According to HLE16, a neutral Ca vacancy defect (VCa) (next to 1 As, 3 Br and 2 P) in Ca$_{4}$PAsBr$_{2}$ (space group #10) (32-atom supercell) has a net spin moment of the cell of 2 μB and a largest spin moment on one atom of 0.331 μB.
According to PBEsol, Au on the Mn site (AuMn) in KMnCO$_{3}$F (space group #188) (1-in-6 replacement) (remark: not the ground state) has a net spin moment of the cell of 24 μB and a largest spin moment on one atom of 4.229 μB.
According to BEEF-vdW, P on the S site (PS) (site 5 of 5) in Sr$_{2}$B$_{2}$S$_{5}$ (space group #1) (1-in-20 replacement) has a net spin moment of the cell of 1 μB and a largest spin moment on one atom of 0.337 μB.
At the HSE06 level, Sb on the Ge site (SbGe) in CaMgGe (space group #129) (1-in-8 replacement) (remark: doubtful: a missing or small moment may come from starting with too little spin, or none) shows a net spin moment of the cell of 0.000 μB and a largest spin moment on one atom of 0.000 μB.
According to vdW-DF2, P on the O site (PO) in SrZnO$_{2}$ (space group #152) (1-in-18 replacement) has a net spin moment of the cell of 1 μB and a largest spin moment on one atom of 0.308 μB.
At the r²SCAN+rVV10 level, Al on the Zn site (AlZn) (8-fold site) in Sc$_{5}$CoZn$_{4}$ (space group #123) (1-in-16 replacement) (remark: doubtful) shows a net spin moment of the cell of 2.213 μB.
At the SOGGA level, Bi on the Mo site (BiMo) in wolframite-type NiMoO$_{4}$ (space group #13) (1-in-8 replacement) (remark: not the ground state) shows a net spin moment of the cell of 15.01 μB and a largest spin moment on one atom of 1.477 μB.
At the TM level, a neutral Na vacancy defect (VNa) in NaGaBr$_{4}$ (space group #62) (24-atom supercell) shows a net spin moment of the cell of 1.002 μB and a largest spin moment on one atom of 0.124 μB.